{"formula": "gaseous MoF5(NiPr2)", "case": "name: (diisopropylamido)pentafluoromolybdenum", "xc": "G0W0@ωB97X-D3(BJ)//ωB97X-D3(BJ)", "remark": "not checked against measurements", "ionisation energy of occupied level 19, counted from the highest, degenerate levels grouped [eV]": 17.1, "ionisation energy of occupied level 20, counted from the highest, degenerate levels grouped [eV]": 17.7, "ionisation energy of occupied level 21, counted from the highest, degenerate levels grouped [eV]": 17.7, "ionisation energy of occupied level 22, counted from the highest, degenerate levels grouped [eV]": 19.3, "ionisation energy of occupied level 23, counted from the highest, degenerate levels grouped [eV]": 20.8, "ionisation energy of occupied level 24, counted from the highest, degenerate levels grouped [eV]": 23.1}
{"formula": "gaseous CuF(vtms)", "case": "name: fluoro(vinyltrimethylsilane)copper", "xc": "G0W0@ωB97X-D3(BJ)//ωB97X-D3(BJ)", "remark": "not checked against measurements", "ionisation energy of occupied level 19, counted from the highest, degenerate levels grouped [eV]": 20.1, "ionisation energy of occupied level 20, counted from the highest, degenerate levels grouped [eV]": 22.4, "ionisation energy of occupied level 21, counted from the highest, degenerate levels grouped [eV]": 23.3, "ionisation energy of occupied level 22, counted from the highest, degenerate levels grouped [eV]": 25.4, "ionisation energy of occupied level 23, counted from the highest, degenerate levels grouped [eV]": 32.6}
{"formula": "gaseous ZrCl3(OPh)", "case": "name: trichloro(phenoxo)zirconium", "xc": "G0W0@ωB97X-D3(BJ)//ωB97X-D3(BJ)", "remark": "not checked against measurements", "ionisation energy of occupied level 19, counted from the highest, degenerate levels grouped [eV]": 19.9, "ionisation energy of occupied level 20, counted from the highest, degenerate levels grouped [eV]": 20.3, "ionisation energy of occupied level 21, counted from the highest, degenerate levels grouped [eV]": 23.5, "ionisation energy of occupied level 22, counted from the highest, degenerate levels grouped [eV]": 24.0, "ionisation energy of occupied level 23, counted from the highest, degenerate levels grouped [eV]": 24.5, "ionisation energy of occupied level 24, counted from the highest, degenerate levels grouped [eV]": 26.6}
{"formula": "gaseous Ir(acac)3", "case": "name: tris(acetylacetonato)iridium", "xc": "G0W0@ωB97X-D3(BJ)//ωB97X-D3(BJ)", "remark": "not checked against measurements", "ionisation energy of occupied level 19, counted from the highest, degenerate levels grouped [eV]": 15.9, "ionisation energy of occupied level 20, counted from the highest, degenerate levels grouped [eV]": 16.4, "ionisation energy of occupied level 21, counted from the highest, degenerate levels grouped [eV]": 17.3, "ionisation energy of occupied level 22, counted from the highest, degenerate levels grouped [eV]": 18.2, "ionisation energy of occupied level 23, counted from the highest, degenerate levels grouped [eV]": 19.1, "ionisation energy of occupied level 24, counted from the highest, degenerate levels grouped [eV]": 22.3}
{"formula": "gaseous TiCl3(OCH2CF3)", "case": "name: trichloro(2,2,2-trifluoroethoxo)titanium", "xc": "G0W0@ωB97X-D3(BJ)//ωB97X-D3(BJ)", "remark": "not checked against measurements", "ionisation energy of occupied level 19, counted from the highest, degenerate levels grouped [eV]": 25.5, "ionisation energy of occupied level 20, counted from the highest, degenerate levels grouped [eV]": 32.2, "ionisation energy of occupied level 21, counted from the highest, degenerate levels grouped [eV]": 38.7}
{"formula": "gaseous NiCl2(NMe3)", "case": "name: dichloro(trimethylamine)nickel", "xc": "G0W0@ωB97X-D3(BJ)//ωB97X-D3(BJ)", "remark": "not checked against measurements", "ionisation energy of occupied level 19, counted from the highest, degenerate levels grouped [eV]": 14.1, "ionisation energy of occupied level 20, counted from the highest, degenerate levels grouped [eV]": 14.4, "ionisation energy of occupied level 21, counted from the highest, degenerate levels grouped [eV]": 14.7, "ionisation energy of occupied level 22, counted from the highest, degenerate levels grouped [eV]": 14.7, "ionisation energy of occupied level 23, counted from the highest, degenerate levels grouped [eV]": 15.0, "ionisation energy of occupied level 24, counted from the highest, degenerate levels grouped [eV]": 15.2}
{"formula": "gaseous Ti(CH2Ph)Cl3", "case": "name: (benzyl)trichlorotitanium", "xc": "G0W0@ωB97X-D3(BJ)//ωB97X-D3(BJ)", "remark": "not checked against measurements", "ionisation energy of occupied level 19, counted from the highest, degenerate levels grouped [eV]": 23.8, "ionisation energy of occupied level 20, counted from the highest, degenerate levels grouped [eV]": 24.4, "ionisation energy of occupied level 21, counted from the highest, degenerate levels grouped [eV]": 24.5, "ionisation energy of occupied level 22, counted from the highest, degenerate levels grouped [eV]": 26.8}
{"formula": "gaseous Co(CO)(NO)(CNMe)", "case": "name: carbonyl(methyl isocyanide)(nitrosyl)cobalt", "xc": "G0W0@ωB97X-D3(BJ)//ωB97X-D3(BJ)", "remark": "not checked against measurements; spin-contaminated", "ionisation energy of occupied level 19, counted from the highest, degenerate levels grouped [eV]": 17.1, "ionisation energy of occupied level 20, counted from the highest, degenerate levels grouped [eV]": 18.6, "ionisation energy of occupied level 21, counted from the highest, degenerate levels grouped [eV]": 19.2, "ionisation energy of occupied level 22, counted from the highest, degenerate levels grouped [eV]": 19.6, "ionisation energy of occupied level 23, counted from the highest, degenerate levels grouped [eV]": 21.4, "ionisation energy of occupied level 24, counted from the highest, degenerate levels grouped [eV]": 25.6}
{"formula": "gaseous Y(EtCp)2", "case": "name: bis(ethylcyclopentadienyl)yttrium", "xc": "G0W0@ωB97X-D3(BJ)//ωB97X-D3(BJ)", "remark": "not checked against measurements", "ionisation energy of occupied level 19, counted from the highest, degenerate levels grouped [eV]": 24.6, "ionisation energy of occupied level 20, counted from the highest, degenerate levels grouped [eV]": 26.5, "ionisation energy of occupied level 21, counted from the highest, degenerate levels grouped [eV]": 31.3}
{"formula": "gaseous Co(EtCp)(OH)", "case": "name: (ethylcyclopentadienyl)(hydroxo)cobalt", "xc": "G0W0@ωB97X-D3(BJ)//ωB97X-D3(BJ)", "remark": "not checked against measurements", "ionisation energy of occupied level 19, counted from the highest, degenerate levels grouped [eV]": 13.5, "ionisation energy of occupied level 20, counted from the highest, degenerate levels grouped [eV]": 13.6, "ionisation energy of occupied level 21, counted from the highest, degenerate levels grouped [eV]": 13.8, "ionisation energy of occupied level 22, counted from the highest, degenerate levels grouped [eV]": 13.8, "ionisation energy of occupied level 23, counted from the highest, degenerate levels grouped [eV]": 13.9, "ionisation energy of occupied level 24, counted from the highest, degenerate levels grouped [eV]": 13.9}
{"formula": "gaseous Ga(iPr)2", "case": "name: diisopropylgallium", "xc": "G0W0@ωB97X-D3(BJ)//ωB97X-D3(BJ)", "remark": "not checked against measurements", "ionisation energy of occupied level 19, counted from the highest, degenerate levels grouped [eV]": 25.4}
{"formula": "gaseous Ti(NEt2)2", "case": "name: bis(diethylamido)titanium", "xc": "G0W0@ωB97X-D3(BJ)//ωB97X-D3(BJ)", "remark": "not checked against measurements", "ionisation energy of occupied level 19, counted from the highest, degenerate levels grouped [eV]": 24.1, "ionisation energy of occupied level 20, counted from the highest, degenerate levels grouped [eV]": 26.9}
{"formula": "gaseous Nb(iPr)Cl4", "case": "name: tetrachloro(isopropyl)niobium", "xc": "G0W0@ωB97X-D3(BJ)//ωB97X-D3(BJ)", "remark": "not checked against measurements", "ionisation energy of occupied level 19, counted from the highest, degenerate levels grouped [eV]": 25.0, "ionisation energy of occupied level 20, counted from the highest, degenerate levels grouped [eV]": 25.1}
{"formula": "gaseous FeCpH(CO)", "case": "name: carbonyl(cyclopentadienyl)hydridoiron", "xc": "G0W0@ωB97X-D3(BJ)//ωB97X-D3(BJ)", "remark": "not checked against measurements", "ionisation energy of occupied level 19, counted from the highest, degenerate levels grouped [eV]": 18.3, "ionisation energy of occupied level 20, counted from the highest, degenerate levels grouped [eV]": 19.0, "ionisation energy of occupied level 21, counted from the highest, degenerate levels grouped [eV]": 22.9, "ionisation energy of occupied level 22, counted from the highest, degenerate levels grouped [eV]": 27.4, "ionisation energy of occupied level 23, counted from the highest, degenerate levels grouped [eV]": 34.8}
{"formula": "gaseous IrO2Cl2", "case": "name: dichlorodioxoiridium", "xc": "G0W0@ωB97X-D3(BJ)//ωB97X-D3(BJ)", "remark": "not checked against measurements", "ionisation energy of occupied level 19, counted from the highest, degenerate levels grouped [eV]": 29.9, "ionisation energy of occupied level 20, counted from the highest, degenerate levels grouped [eV]": 30.7}
{"formula": "gaseous CoCl(CO)2", "case": "name: dicarbonylchlorocobalt", "xc": "G0W0@ωB97X-D3(BJ)//ωB97X-D3(BJ)", "remark": "not checked against measurements", "ionisation energy of occupied level 19, counted from the highest, degenerate levels grouped [eV]": 23.2, "ionisation energy of occupied level 20, counted from the highest, degenerate levels grouped [eV]": 36.3}